First-principles data

Within PET-MAD-S 1.6+D3(BJ) (machine-learned potential), Cs2CdH4 (I4/mmm) is found to have an incompressibility of 20 GPa.